DFT results

At the r²SCAN+D3(BJ) level, C₃H₆N₈ (P1̄) (at 0.5 GPa) shows a calculated minimum direct band gap of 4.335 eV.